Calculated properties

We ran r2SCAN+rVV10 with HSE06 band edges on a sulfur-on-nitrogen substitution in orthorhombic BH₇LiN (Pnma, orthorhombic) and found that its (-/+) defect level above the top of the valence band is 3.81 eV and its (-/+) defect level below the bottom of the conduction band is 3.57 eV.